Simulation summary

[r2SCAN] Sn2Ag2Mg2Ca (space group R-3m): absorption of a small sphere in water (400 to 700 nm) = 10 μm²/μm³, absorption of a small sphere in water (700 to 1350 nm) = 4.7 μm²/μm³
[r2SCAN] Ru2NpGd (space group P4/mmm): absorption of a small sphere in water (400 to 700 nm) = 12 μm²/μm³, absorption of a small sphere in water (700 to 1350 nm) = 4.7 μm²/μm³
[r2SCAN] RhScSi3 (space group Cmmm): absorption of a small sphere in water (400 to 700 nm) = 13 μm²/μm³, absorption of a small sphere in water (700 to 1350 nm) = 7.2 μm²/μm³
[r2SCAN] Mg2PdAu (space group Fm-3m): absorption of a small sphere in water (400 to 700 nm) = 24 μm²/μm³, absorption of a small sphere in water (700 to 1350 nm) = 1.4 μm²/μm³
[r2SCAN] Sc3Y2Se6 (space group C2/m): absorption of a small sphere in water (400 to 700 nm) = 9.1 μm²/μm³, absorption of a small sphere in water (700 to 1350 nm) = 27 μm²/μm³
[r2SCAN] Ti5Si2As2 (space group Cmce): absorption of a small sphere in water (400 to 700 nm) = 15 μm²/μm³, absorption of a small sphere in water (700 to 1350 nm) = 6.0 μm²/μm³
[r2SCAN] RuSi (space group Immm): absorption of a small sphere in water (400 to 700 nm) = 10 μm²/μm³, absorption of a small sphere in water (700 to 1350 nm) = 8.3 μm²/μm³
[r2SCAN] Sn2Ga2ZnAg7 (space group Cmmm): absorption of a small sphere in water (400 to 700 nm) = 12 μm²/μm³, absorption of a small sphere in water (700 to 1350 nm) = 2.4 μm²/μm³
[r2SCAN] LaIrAl (space group Pnma): absorption of a small sphere in water (400 to 700 nm) = 12 μm²/μm³, absorption of a small sphere in water (700 to 1350 nm) = 5.1 μm²/μm³
[r2SCAN] PtNi4Ti (space group F-43m): absorption of a small sphere in water (400 to 700 nm) = 10 μm²/μm³, absorption of a small sphere in water (700 to 1350 nm) = 3.3 μm²/μm³
[r2SCAN] Ca2HfNbAs4 (space group P2/m): absorption of a small sphere in water (400 to 700 nm) = 14 μm²/μm³, absorption of a small sphere in water (700 to 1350 nm) = 7.3 μm²/μm³
[r2SCAN] AuAgPtY (space group F-43m): absorption of a small sphere in water (400 to 700 nm) = 28 μm²/μm³, absorption of a small sphere in water (700 to 1350 nm) = 2.5 μm²/μm³
[r2SCAN] AuCo2MnN (space group P4/mmm): absorption of a small sphere in water (400 to 700 nm) = 15 μm²/μm³, absorption of a small sphere in water (700 to 1350 nm) = 5.2 μm²/μm³
[r2SCAN+rVV10] AuSn3Te2 (space group I4/mmm): absorption of a small sphere in water (400 to 700 nm) = 10 μm²/μm³, absorption of a small sphere in water (700 to 1350 nm) = 2.9 μm²/μm³
[r2SCAN] Au4Cu2Ba3 (space group C2/m): absorption of a small sphere in water (400 to 700 nm) = 24 μm²/μm³, absorption of a small sphere in water (700 to 1350 nm) = 9.8 μm²/μm³
[r2SCAN] FeHfMgSc (space group P4mm): absorption of a small sphere in water (400 to 700 nm) = 16 μm²/μm³, absorption of a small sphere in water (700 to 1350 nm) = 5.6 μm²/μm³
[r2SCAN] Ni7HfP2 (space group I4/mmm): absorption of a small sphere in water (400 to 700 nm) = 14 μm²/μm³, absorption of a small sphere in water (700 to 1350 nm) = 4.1 μm²/μm³
[r2SCAN] TiMo6 (space group R-3m): absorption of a small sphere in water (400 to 700 nm) = 9.8 μm²/μm³, absorption of a small sphere in water (700 to 1350 nm) = 3.2 μm²/μm³
[r2SCAN] MoVTi2 (space group Fm-3m): absorption of a small sphere in water (400 to 700 nm) = 12 μm²/μm³, absorption of a small sphere in water (700 to 1350 nm) = 4.9 μm²/μm³
[r2SCAN] GaZn2Rh5Y2 (space group P4/mbm): absorption of a small sphere in water (400 to 700 nm) = 19 μm²/μm³, absorption of a small sphere in water (700 to 1350 nm) = 5.3 μm²/μm³
[r2SCAN] 5H-CaAlSi (space group P-6m2): absorption of a small sphere in water (400 to 700 nm) = 14 μm²/μm³, absorption of a small sphere in water (700 to 1350 nm) = 8.1 μm²/μm³
[r2SCAN] AuNbSe2 (space group P63/mmc): absorption of a small sphere in water (400 to 700 nm) = 8.1 μm²/μm³, absorption of a small sphere in water (700 to 1350 nm) = 3.7 μm²/μm³
[r2SCAN+rVV10] PaHg2Cl5 (space group I4/mmm): absorption of a small sphere in water (400 to 700 nm) = 21 μm²/μm³, absorption of a small sphere in water (700 to 1350 nm) = 2.1 μm²/μm³
[r2SCAN] Ga4MgBa3 (space group Pmmn): absorption of a small sphere in water (400 to 700 nm) = 17 μm²/μm³, absorption of a small sphere in water (700 to 1350 nm) = 4.0 μm²/μm³
[r2SCAN] InZn5Ba6 (space group Cmmm): absorption of a small sphere in water (400 to 700 nm) = 36 μm²/μm³, absorption of a small sphere in water (700 to 1350 nm) = 7.7 μm²/μm³
[r2SCAN] Co2BaP2 (space group I4/mmm): absorption of a small sphere in water (400 to 700 nm) = 22 μm²/μm³, absorption of a small sphere in water (700 to 1350 nm) = 11 μm²/μm³
[r2SCAN] Nb6Ru5Cu (space group Immm): absorption of a small sphere in water (400 to 700 nm) = 9.0 μm²/μm³, absorption of a small sphere in water (700 to 1350 nm) = 4.1 μm²/μm³
[r2SCAN] Zn12Cu5Ba2 (space group R-3m): absorption of a small sphere in water (400 to 700 nm) = 16 μm²/μm³, absorption of a small sphere in water (700 to 1350 nm) = 3.1 μm²/μm³
[r2SCAN] NiLuC2 (space group Amm2): absorption of a small sphere in water (400 to 700 nm) = 15 μm²/μm³, absorption of a small sphere in water (700 to 1350 nm) = 7.4 μm²/μm³
[r2SCAN] Fe3MnSi8 (space group P4/mmm): absorption of a small sphere in water (400 to 700 nm) = 7.9 μm²/μm³, absorption of a small sphere in water (700 to 1350 nm) = 4.6 μm²/μm³
[r2SCAN] Ba2AlSn2 (space group Ibam): absorption of a small sphere in water (400 to 700 nm) = 14 μm²/μm³, absorption of a small sphere in water (700 to 1350 nm) = 7.3 μm²/μm³
[r2SCAN+rVV10] La4Y3MgTe8 (space group R-3m): absorption of a small sphere in water (400 to 700 nm) = 17 μm²/μm³, absorption of a small sphere in water (700 to 1350 nm) = 22 μm²/μm³